Computed values

SrCuO2 in Cmmm, No. 65 | SevenNet-0 (machine-learned potential) | modulus of rigidity (Hill average) 58.37 GPa | modulus of elasticity (Hill average) 148.6 GPa | C11 225.1 GPa | C12 118.6 GPa | C13 44.87 GPa | C33 156.0 GPa